DFT results

Q: What does r²SCAN give for NaAgCuAuS$_{2}$ (Cc, monoclinic)?
A: The calculated energy band gap is 1.57 eV.

Q: What does r²SCAN give for SrCaZr2N2S2F2 (Pmm2)?
A: The density ρ is 4.27 g/cm^3, the signed distance to the hull of all other phases (positive above) is 28 meV/atom and the cohesion energy is 5.98 eV atom⁻¹.

Q: What does r²SCAN give for intermetallic Sc$_{2}$Ag$_{3}$ (I4/mmm, tetragonal)?
A: The formation enthalpy is -0.26 eV atom⁻¹.

Q: What does r²SCAN give for molybdenum nickel silicide (Mo$_{4}$Ni$_{3}$Si$_{5}$) (Amm2, orthorhombic)?
A: The magnetization M is 0.00 Bohr magnetons per atom.

In the lab, CdO (Fm-3m) shows a smallest direct gap of 2.26 eV (polycrystal, optical, degenerate n-type, annealed at 900 C, Burstein shifted, photocurrent spectroscopy).
Task: estimate the HSE result for wurtzite cadmium monoxide.
Answer: calculated direct band gap 1.11 eV

Q: What does r²SCAN+DMFT at 600 K with a fixed double counting give for L12 Fe$_{3}$Pt (Pm$\bar{3}$m, cubic) (double counting: fixed, bands: r2scan, kelvin: 600)?
A: The magnetic-ion share of the DMFT DOS at the gap edge where that share is smaller (0 if gapless or if a wide band sets the gap) is 0.00 % and the average long-lived magnetic moment of the Fe atoms from DMFT is 1.90 μB.

When CoO (phase not stated) is measured, the Néel temperature is 293 K (single crystal, simultaneous cubic to pseudo-tetragonal structural transition).
Q: What does r²SCAN linear response, Monte Carlo give for cobaltous oxide (P4$_{2}$/mnm, tetragonal)?
A: The Néel point calculated by the linear-response method is 52 K.

Task: estimate the r²SCAN result for ScAl3C3 (P63/mmc).
Answer: magnetization M 0.00 Bohr magnetons per atom

Q: What does r²SCAN give for intermetallic Sc$_{2}$Ti$_{3}$Co$_{3}$Pd$_{12}$ (R$\bar{3}$m, rhombohedral)?
A: The volume per atom is 14.6 Å3/atom.

Q: What does r²SCAN+rVV10 give for K5Ti6Te12 (Pm)?
A: The volume per atom is 30.4 Å3/atom.

Q: What does r²SCAN+U give for diiron trioxide (Cmc2$_{1}$, orthorhombic)?
A: The magnetization allowing for noncollinear spins is 0.00 T and the resultant moment per magnetic site with spin orientations relaxed is 0.00 μB.

Task: estimate the r²SCAN result for Ti$_{4}$O$_{3}$N$_{2}$ (C2, monoclinic).
Answer: magnetization M 0.00 Bohr magnetons per atom

Task: estimate the r²SCAN result for gold indium gallium oxide (AuInGa$_{2}$O$_{6}$) (P$\bar{1}$, triclinic).
Answer: calculated direct band gap 2.38 eV

Task: estimate the r²SCAN result for the (331) face of tantalum osmium arsenide (TaOsAs) (F$\bar{4}$3m, cubic).
Answer: γ$_{surf}$ 2.23 J m⁻²

Task: estimate the r²SCAN result for calcium palladium oxide (Ca$_{4}$PdO$_{6}$) (R$\bar{3}$c, rhombohedral).
Answer: magnetization M 0.00 Bohr magnetons per atom

Task: estimate the r²SCAN+rVV10 result for the (001) face of LiGeTe$_{2}$ (P2/m, monoclinic).
Answer: work function φ 4.26 eV